Calculated properties

r2SCAN run on AcAu3Sc4O12 (space group Im-3, no. 204) finished: Eg (r2SCAN, no SOC) = 2.09 eV
r2SCAN run on CaZnF4 (space group I41/amd, no. 141) finished: Eg (r2SCAN, no SOC) = 5.60 eV